Simulation summary

1. cubic NiAg7 (space group Fm-3m, cubic), magnesium incorporated on the silver sublattice (next to 12 Ag), 1 in 28: PBEsol substitution energy -0.73 eV
2. AgAlSe2O8 (space group C2/m), In substituting for Al, 1 in 4: optB88-vdW (remark: doubtful: it includes the strain energy of another functional's geometry) substitution energy 4.13 eV
3. monoclinic PbTi3O7 (space group P2_1/m, monoclinic), zirconium incorporated on the titanium sublattice (site 3 of 3), 1 in 12: r2SCAN substitution energy -0.71 eV
4. hexagonal WC, lutetium incorporated on the tungsten sublattice, 1 in 18: PBEsol substitution energy 2.90 eV
5. orthorhombic ScCoSn4 (space group Fmmm, orthorhombic), zinc incorporated on the cobalt sublattice, 1 in 4: WC (remark: doubtful: it includes the strain energy of another functional's geometry) substitution energy 0.80 eV
6. L12 Pd3Sn, titanium incorporated on the tin sublattice, 1 in 8: r2SCAN-L substitution energy -0.49 eV
7. tetragonal Ni5GaSe8 (space group I-4m2, tetragonal), nitrogen incorporated on the selenium sublattice (next to 1 Ga and 3 Ni), 1 in 16: SCAN+rVV10 (remark: doubtful: it includes the strain energy of another functional's geometry) substitution energy 1.79 eV
8. orthorhombic Ga4NPAs2 (space group Pmm2, orthorhombic), antimony incorporated on the nitrogen sublattice, 1 in 4: SevenNet-l3i5 (machine-learned potential) substitution energy -0.20 eV
9. rhombohedral Y2NO (space group R-3m, rhombohedral), chlorine incorporated on the nitrogen sublattice, 1 in 7: r2SCAN substitution energy 2.95 eV
10. AgCuAl2 (space group P3m1), Ga substituting for Al (next to 3 Ag and 9 Al), 1 in 18: PET-MAD-S 1.6 (machine-learned potential) substitution energy 0.16 eV
11. trigonal MgZn5S4Se2 (space group P3m1, trigonal), chlorine incorporated on the selenium sublattice (next to 3 Mg and 1 Zn), 1 in 6: SevenNet-0+D3(BJ) (machine-learned potential) substitution energy -0.89 eV
12. rhombohedral PtPd3In4 (space group R3, rhombohedral), cobalt incorporated on the palladium sublattice, 1 in 12: PBEsol substitution energy 1.76 eV
13. tetragonal Pt5GaBi (space group P4/mmm, tetragonal), silver incorporated on the bismuth sublattice, 1 in 4: PET-OMat-S (machine-learned potential) substitution energy 1.05 eV
14. tetragonal Mg2ZrO4 (space group I4_1/amd, tetragonal), gold incorporated on the magnesium sublattice, 1 in 8: PET-OMat-S (machine-learned potential) substitution energy 7.13 eV
15. V2Ru3Fe3 (space group R3m), Cr substituting for V (14-fold site), 1 in 8: PET-OMat-S (machine-learned potential) substitution energy 0.86 eV
16. CdZn5S2Se4 (space group P3m1), Cl substituting for Se (site 1 of 4), 1 in 12: LDA (remark: doubtful: it includes the strain energy of another functional's geometry) substitution energy 0.99 eV
17. Ag3AuSe2 (space group R32), Pb substituting for Ag, 1 in 12: r2SCAN substitution energy 0.43 eV
18. alpha-Bi2Te3, scandium incorporated on the bismuth sublattice, 1 in 14: r2SCAN+rVV10 substitution energy -2.84 eV
19. tetragonal CoAg2Al2 (space group I4mm, tetragonal), cadmium incorporated on the aluminum sublattice (12-fold site), 1 in 10: PET-OMat-S (machine-learned potential) substitution energy 0.21 eV
20. NbS (space group P3m1), Gd substituting for Nb, 1 in 18: MACE-MPA-0 (machine-learned potential) substitution energy -0.93 eV
21. AgCd2TlS4 (space group I-42m), Cl substituting for S, 1 in 16: PBEsol substitution energy -0.22 eV
22. FeSi-type RuSi (space group P2_13, cubic), lutetium incorporated on the ruthenium sublattice, 1 in 16: r2SCAN substitution energy 1.16 eV
23. monoclinic PbCdSn2Se4 (space group P2/m, monoclinic), chlorine incorporated on the selenium sublattice (next to 1 Cd, 2 Pb and 3 Sn), 1 in 16: PBEsol substitution energy -0.25 eV
24. tetragonal NiAgCu2 (space group P4/mmm, tetragonal), iron incorporated on the nickel sublattice, 1 in 8: r2SCAN substitution energy 0.26 eV
25. hexagonal TaNb2AlB8 (space group P6/mmm, hexagonal), titanium incorporated on the tantalum sublattice, 1 in 4: r2SCAN+rVV10+SOC substitution energy -1.56 eV
26. tetragonal Hf2Sn (space group I4/mcm, tetragonal), arsenic incorporated on the tin sublattice, 1 in 8: revTPSS (remark: doubtful: it includes the strain energy of another functional's geometry) substitution energy -1.33 eV
27. Ag2CdSiS4 (space group Pmn21), Sn substituting for Si, 1 in 4: OFR2 (remark: doubtful: it includes the strain energy of another functional's geometry) substitution energy 0.95 eV
28. orthorhombic ordered AlAs0.75Sb0.25 (space group Amm2, orthorhombic), tin incorporated on the antimony sublattice, 1 in 4: PBEsol (remark: doubtful) substitution energy 1.10 eV
29. orthorhombic NbVO5 (space group Pnma, orthorhombic), manganese incorporated on the vanadium sublattice, 1 in 4: LDA (remark: doubtful: it includes the strain energy of another functional's geometry) substitution energy 4.03 eV
30. δ-Pd2Al3, niobium incorporated on the palladium sublattice, 1 in 18: PET-OMAD-S (machine-learned potential) substitution energy 3.47 eV
31. L12 Au3Cu, silver incorporated on the gold sublattice, 1 in 24: PBEsol substitution energy 0.01 eV
32. cubic InN (space group F-43m, cubic), sodium incorporated on the indium sublattice, 1 in 16: MACE-MPA-0 (machine-learned potential) substitution energy 1.51 eV